{"formula": "amorphous multicomponent oxide with In, Ga and Zn cations in a mole ratio of 1:3:6", "case": "84 O atoms, sample 7, generated by quenching, no defect introduced", "xc": "DFT (r2SCAN)", "remark": "such values missed their lab check; a learned potential made the glass", "mean absolute ¹⁷O NQCC (C_Q) over all O nuclei [MHz]": 3.85, "mean oxygen-17 quadrupolar coupling magnitude C_Q for the 48 atoms with 3 metal nearest neighbours [MHz]": 4.84, "mean oxygen-17 quadrupolar coupling magnitude C_Q for the 35 atoms with 4 metal nearest neighbours [MHz]": 2.50}
{"formula": "4H-SiC", "case": "substitutional beryllium impurity at the silicon site adjacent to a substitutional gallium impurity at the silicon site, ground-state structure at each charge state q", "xc": "DFT (r2SCAN)", "remark": "the pair may not be bound; not checked against measurements", "P_min (q = -2, EF at VBM), lowest principal value of the elastic dipole tensor Pij (P > 0 for expansion) [eV]": -3.0, "elastic dipole tensor, middle principal component, q = -2, EF at VBM, positive if the defect expands the lattice [eV]": 5.4, "P1 in the -2 charge state for EF = Ev (elastic dipole principal values ordered P1 ≥ P2 ≥ P3, positive for dilatation of the crystal) [eV]": 13.5}
{"formula": "dimerized Si(100)-(2×1) with one terminal Si-Cl bond per dimer atom", "case": "etch step (*Si)2(*SiCl)SiCl + CF3(g) → (*Si)(*SiCl)SiCl(CF3) + *Si• (CF3• breaking the Si-Si back bond), simulation box with 1.18 nm² in-plane area", "xc": "RPBE//r2SCAN+rVV10", "remark": "not checked against measurements", "reactant adsorption energy (negative if bound) [eV]": 0.07, "reaction energy from separated reactants to product [eV]": 0.94}
{"formula": "Ir(111) surface with a 1/4 ML (2×2) oxygen overlayer in fcc hollow sites", "case": "O atom (bonded to C and Ti, and to Ir of the surface; one of 3 alike) of intact adsorbed Ti(OMe)4, adsorbate coverage of 0.98 per nm²", "xc": "r2SCAN+rVV10", "remark": "a bond of the surface opens", "internuclear distance of the oxygen-carbon bond [Å]": 1.42, "internuclear distance of the oxygen-titanium bond [Å]": 2.05, "adsorbate–substrate bond distance d(O–Ir) [Å]": 2.10, "z coordinate relative to the highest non-hydrogen atom of the slab without adsorbate [Å]": 0.9}
{"formula": "c-In2O3", "case": "substitutional arsenic impurity at the oxygen site, M_tot = 1 μ_B at q = +4, M_tot = 0 μ_B at q = +3", "xc": "DD-r2SCAN", "remark": "it has rearranged away from the named sites; one charge is never the lowest (negative U); such values missed their lab check", "E(q = +4, Req of q = +3) − E(q = +4, Req of q = +4) [eV]": 1.00, "Huang–Rhys S of the final charge state +4 after a vertical transition at the geometry of charge state +3": 49, "energy of the effective phonon mode at charge +4, 1D configuration coordinate for the +4/+3 transition [meV]": 17, "E(q = +3, Req of q = +4) − E(q = +3, Req of q = +3) [eV]": 1.05, "Huang–Rhys S of the final charge state +3 after a vertical transition at the geometry of charge state +4": 46, "energy of the effective phonon mode at charge +3, 1D configuration coordinate for the +4/+3 transition [meV]": 19}
{"formula": "bare wurtzite ZnO(10-10)", "case": "recoil ejection of Zn from the surface, one run with a 9.671 eV kick on the Zn atom 0.34 Å under the highest atom, 3-fold Zn-O bonded to the surface, 25° from the outward normal at a random open azimuth, 1.34 nm² surface cell at 0 K", "xc": "r2SCAN molecular dynamics", "potential energy gain after 11.55 fs [eV]": 0.86, "potential energy gain after 22.68 fs [eV]": 2.55, "potential energy gain after 35.76 fs [eV]": 4.50, "potential energy gain after 51.78 fs [eV]": 5.83, "potential energy gain after 72.76 fs [eV]": 7.16, "potential energy gain after 102.76 fs [eV]": 7.52}
{"formula": "bare Mo(110)", "case": "band of the wag of H bonded to Mo and Si (one mode per cell) at the reacting site after the step SiH3* → SiH2* + H* (earlier: SiH4 dissociates at its bond to H), 1.1 nm² cell", "xc": "rev-vdW-DF2", "remark": "such values missed their lab check in r2SCAN+rVV10; the product may have lower forms", "harmonic wavenumber [cm^-1]": 293}
{"formula": "wurtzite AlN", "sg": "P63mc", "case": "Zr on Al's site, charge -1, 2 unpaired electrons, no free-carrier scattering, 1e20 defects/cm³, averaged over directions", "xc": "PBEsol (partly with r2SCAN force constants) + T-matrix and Boltzmann transport", "remark": "the same calculation in r2SCAN missed its lab check on dopants that give free carriers; the defect's scattering is probably a little low; leaves out scattering by the defect's spin or reorientation; from a small supercell, whose images affect the defect strongly", "κL (300 K, defect IFC perturbation only) [W/(m K)]": 140}
{"formula": "a free-standing (110) film of 4 cation layers cut from rutile (P42/mnm) GeO2", "case": "2×1 cell, with 1 × (3 O replaced by 2 N) on each face per 36 Å² cell", "xc": "LDA on r2SCAN+rVV10 geometries", "remark": "not checked against measurements", "surface formation energy (mean of both faces, relative to the crystal and free NH3 and H2O at 0 K) [J m⁻²]": 2.75, "formation energy relative to bulk rutile (P42/mnm) phase and gas-phase NH3 and H2O at 0 K [meV per cation]": 768.3, "substitution energy relative to the bare film per 3 O replaced with 2 N, with NH3 as reactant and H2O as product (negative if favourable) [eV]": 3.294, "magnitude of the vacuum-level step across the film [eV]": 0.01}
{"formula": "α-Al2O3", "sg": "R-3c", "case": "Cl on O's site next to Y on Al's site, charge +2, spin 1/2, about C1 symmetry", "xc": "hybrid DFT (HSE06)", "summed spin population Σρ(Al) [electrons]": -0.02, "summed spin population Σρ(Cl) [electrons]": 0.00, "summed spin population Σρ(O) [electrons]": 1.01, "summed spin population Σρ(Y) [electrons]": 0.01}
{"formula": "bare Cu(110)", "case": "ordered monolayer of the amine C10H6F17N (R-NH2 → RNH2*, R = 1H,1H,2H,2H-perfluorodecyl), 3.72 molecules per nm², 2 per cell", "xc": "optB88-vdW on rev-vdW-DF2 geometries", "remark": "not checked against measurements; a thicker slab binds a little more weakly", "grafting energy per molecule from the vapour onto the ungrafted surface (favourable when negative) [eV]": -2.07}
{"formula": "Pd", "sg": "Fm-3m", "case": "vacancy-trapped fluorine, fluorine with 12 Pd in its first coordination shell", "xc": "r2SCAN+rVV10 on rescaled r2SCAN geometries", "remark": "not checked against measurements; run without spin, though r2SCAN would give the crystal moments", "vacancy trapping energy of interstitial fluorine neglecting zero-point energy (positive when trapping is favorable) [eV]": 2.48, "vacancy trap binding energy for the fluorine interstitial (attraction positive, r2SCAN ZPVE included) [eV]": 2.52}
{"formula": "a-In-Zn-O (cation ratio In:Zn = 5:1)", "case": "O atom (bonded to 3 In; 1.82 Å from the defect) at interstitial H (charge -1; as a hydroxyl; nearest metals In at 2.5 Å, In at 2.6 Å, In at 2.6 Å, In at 2.8 Å and In at 2.9 Å)", "xc": "HSE06 on r2SCAN geometries", "remark": "such values missed their lab check; a learned potential made the glass; it may ionize in a larger cell; metals trap two of the electrons, and in HSE06 such forms are almost never as stable as charge +1", "electric quadrupole coupling constant C_Q of the O-17 nucleus [MHz]": 3.90}
{"formula": "dried a-SiO2 with strained, exposed Si atoms and 1.4 free OH groups per nm²", "case": "C atom (bonded to O and Co; one of 2 alike) of intact adsorbed CoCp(CO)2, adsorbate coverage of 0.69 per nm²", "xc": "HSE06 ΔSCF on r2SCAN+rVV10 geometries", "remark": "not checked against measurements; one small patch, and a learned potential made the glass; the surface is metastable, as it has a lower form; at best metastable, as a reacted form is lower; less sure, as electrons probably drifted into a level that the hole pulls down", "core-level C 1s binding-energy shift (relative to C bonded to O and Co in gaseous CoCp(CO)2) [eV]": 1.22}
{"formula": "Mg on the Sc site at the Σ11 (113)[1-10] symmetric tilt GB in L1_2 Al3Sc", "case": "with 1.81 solute atoms per square nanometre", "xc": "LAK + Landauer transport", "remark": "the same calculation in r2SCAN missed its lab check on pure metals' clean boundaries; may not be converged", "RA_doped − RA_clean [fΩ m²]": -0.17, "RA [fΩ m²]": 1.61, "⟨R⟩, average electron reflection probability [%]": 47.8, "Landauer conductance per unit area [×10¹⁵ S/m²]": 0.2977}
{"formula": "reaction Rh(C2H4)2(Cp)* → Rh(C2H4)2* + (Cp)* on Rh(111) precovered with 3.8 NH per nm²", "case": "slab area 1.57 × 10⁻¹⁴ cm² per cell", "xc": "harmonic transition-state theory on rev-vdW-DF2", "remark": "this method missed its lab check on clean surfaces' barriers; only an estimate, as no saddle converged; may be too fast, as any rise to the separated fragments isn't counted", "log10 k_fwd (s⁻¹) at 200 °C": 2.9, "log10 k_fwd (s⁻¹) at 300 °C": 4.6, "log10 k_fwd (s⁻¹) at 400 °C": 5.8}